## Sn$_{17}$Ge$_{6}$ (I$\bar{4}$3m), temperature: 300, bands: hse06, carriers: holes, doping: 19
AMSET without the carriers' screening of phonons (r²SCAN's bands fitted to HSE06's, with spin-orbit coupling) results
inverse hole lifetime due to polar phonons in the impurity-free crystal at 300 K: 1.8 per ps
AMSET thermopower at 300 K for 10¹⁹ cm⁻³ hole doping: 393 μV/K

## silicon phosphide (P4$_{2}$/m), temperature: 300, carriers: holes, doping: 19
DFT (r2SCAN) results
inverse hole lifetime due to polar phonons in the impurity-free crystal at 300 K: 9.7 per ps
electronic dielectric constant supplied to AMSET: 7.4
DC dielectric constant specified in the AMSET settings: 8.3
effective polar phonon frequency in energy units: 48 meV
P-wave modulus M as provided to AMSET: 70 GPa